We ran RPBE on a (1 0 0)-oriented surface of B1 strontium telluride and found that its adsorption energy of atomic hydrogen at the GGA-RPBE level is 1.76 eV. We ran r2SCAN+U on a (0 1 0)-oriented surface of Sr<sub>2</sub>CrMoO<sub>6</sub> (space group C2/m, monoclinic) (remark: with the H2O split) and found that its energy change upon H<sub>2</sub>O adsorption on a metal or metalloid ion is -2.12 eV and its adsorption energy difference (CO minus H<sub>2</sub>O) at a metal or metalloid cation site is 0.96 eV.